First-principles data

Co1 Ge1 Te1(001) (Pbca, No. 61), 16.5 Å thick
functional: PBEsol
ionization potential: 4.84 eV

Ir1 Mn5 (P6̄2m, No. 189)
functional: r2SCAN
a-axis length: 4.378 angstrom
c-axis lattice parameter: 4.002 angstrom

Fe1 Rh4 Si2(0001) (R3̄m, No. 166), 19.9 Å thick
functional: PBEsol
WF: 4.49 eV

orthorhombic LaTiO₃(100) (Pnma, No. 62), 5.6 Å thick
functional: r2SCAN
mean nearest-neighbour (NN) spacing: 2.007 angstrom
vertical distance between the film's topmost and bottommost nuclei: 4.660 angstrom
shortest interatomic contact: 1.849 angstrom

Pt1 Ta8 (Fmmm, No. 69)
functional: PBEsol
calculated energy band gap: 0.00 eV

C4 Nb1 Ta2 V1(112̄0) (R3̄m, No. 166), 4.6 Å thick
functional: r2SCAN
density of states within about 0.2 eV of the Fermi energy: 0.538 states/eV per atom

matlockite-type CaFCl
functional: HSE06
calculated maximum bandgap in the neighbourhood of the Fermi energy: 7.301 eV
calculated HOMO-LUMO gap: 7.301 eV

Ca1 I4 Tl2(100) (C2/m, No. 12), 6.5 Å thick
functional: HSE06
calculated energy band gap: 3.36 eV